First-principles data

crystal  lab value  theory  remark  result
LuNiSb(110) (F4̄3m)/MgB₇(011) (Imma)  -  r²SCAN+rVV10  -  ideal work of separation 2.59 J m⁻²; d_min (film–substrate) 2.05 Å; dipole-induced potential shift at the interface -1.15 eV
Ag₃PS₄(110) (Pmn2₁)/GdVO₄(110) (I4₁/amd)  -  r²SCAN+rVV10  -  ideal work of separation 0.52 J m⁻²; d_min (film–substrate) 2.33 Å; dipole-induced potential shift at the interface 0.18 eV
Al-terminated AlB₂(0001) (aluminium diboride type)/Ag(111) interface  -  r²SCAN+rVV10  -  ideal work of separation 2.18 J m⁻²; work of adhesion (capped at twice the metal surface energy) 2.18 J m⁻²; equilibrium contact angle 40 degrees; interlayer distance at the interface 2.18 Å
SrAg₅(101̄0) (P6/mmm)/YGa₂(0001) (P6/mmm)  -  r²SCAN+rVV10  -  ideal work of separation 2.18 J m⁻²; d_min (film–substrate) 2.76 Å; Φ(SrAg₅) − Φ(YGa₂) 0.58 eV
Im-3m Cs(100) on Fm-3m TaC(100)  -  r²SCAN+rVV10  -  ideal work of separation 0.51 J m⁻²; d_min (film–substrate) 3.42 Å; Φ(Cs) − Φ(TaC) -1.67 eV
BaS₃(101) (P4̄2₁m)/Cu₂HgSiSe₄(010) (Pmn2₁)  -  r²SCAN+rVV10  -  ideal work of separation 0.58 J m⁻²; d_min (film–substrate) 2.23 Å; dipole-induced potential shift at the interface -0.46 eV
W₂C(101) (Pbcn)/CaZn₂As₂(0001) (P3̄m1)  -  r²SCAN+rVV10  this method failed a lab check: work of separation  ideal work of separation 2.48 J m⁻²
Cd(0001) on TaN-ended TaN(10−11) (tungsten carbide structure)  -  r²SCAN+rVV10  -  ideal work of separation 1.46 J m⁻²; work of adhesion (capped at twice the metal surface energy) 0.92 J m⁻²; equilibrium contact angle 0 degrees; interlayer distance at the interface 2.53 Å
Ar(100) (Fm3̄m)/Ca₂ZnN₂(001) (I4/mmm)  -  r²SCAN+rVV10  -  ideal work of separation 0.17 J m⁻²; d_min (film–substrate) 3.27 Å; dipole-induced potential shift at the interface -0.48 eV
KTaO₃(110) (Pm3̄m)/ZrO₂(110) (Fm3̄m)  -  r²SCAN+rVV10  -  ideal work of separation 1.79 J m⁻²; d_min (film–substrate) 1.91 Å; dipole-induced potential shift at the interface 0.73 eV
P6/mmm ScB2(0001) on F-43m NiMnSb(111)  -  r²SCAN+rVV10  -  ideal work of separation 3.91 J m⁻²; d_min (film–substrate) 2.09 Å; Φ(ScB₂) − Φ(NiMnSb) 1.86 eV
Fm-3m Pd(100) on I-42m Cu2ZnGeS4(001)  -  r²SCAN+rVV10  this method failed a lab check: work of separation  ideal work of separation 1.69 J m⁻²
Ibam Ba2ZnAs2(110) on R-3m YOF(0001)  -  r²SCAN+rVV10  -  ideal work of separation 0.29 J m⁻²; d_min (film–substrate) 2.76 Å; dipole-induced potential shift at the interface -0.25 eV
Mg₃NF₃(100) (Pm3̄m)/MoO₃(100) (Pnma)  -  r²SCAN+rVV10  -  ideal work of separation 0.47 J m⁻²; d_min (film–substrate) 2.14 Å; dipole-induced potential shift at the interface -1.46 eV
C(110) (diamond structure)/Au(001) interface  Au on C (diamond): work of adhesion 0.12 J/m² (liquid metal, contact angle)  r²SCAN+rVV10  this method failed its lab check  ideal work of separation 2.34 J m⁻²; work of adhesion (capped at twice the metal surface energy) 2.34 J m⁻²
Pm-3m YZn(100) on Pca21 ZrO2(100)  -  r²SCAN+rVV10  this method failed a lab check: work of separation  ideal work of separation 2.96 J m⁻²
Ga₂O₃(112̄0) (corundum structure)/TiN(001) interface  -  r²SCAN+rVV10  this method failed its lab check  ideal work of separation 1.81 J m⁻²; work of adhesion (capped at twice the metal surface energy) 1.81 J m⁻²; equilibrium contact angle 89 degrees
P63/mcm Ti5Si3(10-11) on P31c Si3N4(10-10)  -  r²SCAN+rVV10  this method failed a lab check: work of separation  ideal work of separation 2.96 J m⁻²
Fm-3m Rh(100) on P63/mmc MgMoN2(10-12)  -  r²SCAN+rVV10  this method failed a lab check: work of separation  ideal work of separation 3.31 J m⁻²
PbF₂(110) (fluorite type)/Ag(111) interface  -  r²SCAN+rVV10  this method failed a lab check: a work of adhesion's change between two substrates  ideal work of separation 0.47 J m⁻²; work of adhesion (capped at twice the metal surface energy) 0.47 J m⁻²; equilibrium contact angle 128 degrees
P6/mmm LaGa2(10-11) on I4/m Ti5Se4(110)  -  r²SCAN+rVV10  -  ideal work of separation 1.14 J m⁻²; d_min (film–substrate) 2.77 Å; Φ(LaGa₂) − Φ(Ti₅Se₄) 0.07 eV
I-42d ZnGeAs2(110) on P-4m2 Si3Ge(112) [diamond structure (110)]  -  r²SCAN+rVV10  -  work of separation W_sep 2.43 J m⁻²; closest approach of atoms across the junction 2.34 Å; dipole-induced energy shift at the interface -0.16 eV
Pm-3m FeNi3(111) on Fddd TiGe2(001)  -  r²SCAN+rVV10  -  ideal work of separation 3.93 J m⁻²; d_min (film–substrate) 2.30 Å; Φ(FeNi₃) − Φ(TiGe₂) 1.23 eV
PtSi(011) (MnP type)/Pt₃Sn(111) interface  -  r²SCAN+rVV10  this method failed its lab check  ideal work of separation 3.02 J m⁻²; work of adhesion (capped at twice the metal surface energy) 3.02 J m⁻²; equilibrium contact angle 40 degrees